r2SCAN meta-GGA run on RhSi4 in P3121 finished: mean interband ε2 from 800 to 2500 nm = 23
r2SCAN meta-GGA run on intermetallic YNi₅Ga₇ in Imm2 finished: mean interband ε2 from 800 to 2500 nm = 49
r2SCAN meta-GGA run on intermetallic ScNi₈ in I4/mmm finished: mean interband ε2 from 800 to 2500 nm = 48
r2SCAN meta-GGA run on intermetallic ScMg₃Pt₁₂ in P4/mmm finished: mean interband ε2 from 800 to 2500 nm = 33
r2SCAN meta-GGA run on ordered Ta₀.₅Nb₀.₅Mo in P4/mmm finished: mean interband ε2 from 800 to 2500 nm = 30
r2SCAN meta-GGA run on Sc₄GeS₃ in I4/mmm finished: mean interband ε2 from 800 to 2500 nm = 5.9
r2SCAN meta-GGA run on magnesium aluminum boride (MgAlB₄) in Immm finished: mean interband ε2 from 800 to 2500 nm = 11
r2SCAN meta-GGA run on LaPdCuAl5 in Imm2 finished: mean interband ε2 from 800 to 2500 nm = 28
r2SCAN meta-GGA run on Sr2Pt3Zn in P63/mmc finished: mean interband ε2 from 800 to 2500 nm = 34
r2SCAN meta-GGA run on intermetallic SrAu₅Ga in I4̄m2 finished: mean interband ε2 from 800 to 2500 nm = 47
r2SCAN meta-GGA run on Li2MgPd4Al in R-3m finished: mean interband ε2 from 800 to 2500 nm = 36
r2SCAN meta-GGA run on intermetallic TiPd₄Zn₃ in I4/mmm finished: mean interband ε2 from 800 to 2500 nm = 36
r2SCAN meta-GGA run on cerium technetium iridium silicide (CeTcIrSi₂) in I4̄m2 finished: mean interband ε2 from 800 to 2500 nm = 35
r2SCAN meta-GGA run on Ag2ZnAl in P4/mmm finished: mean interband ε2 from 800 to 2500 nm = 14
r2SCAN meta-GGA run on intermetallic Ni₂Au₂Zn₃ in C2/m finished: mean interband ε2 from 800 to 2500 nm = 31
r2SCAN meta-GGA run on Hf2ZnN in R-3m finished: mean interband ε2 from 800 to 2500 nm = 21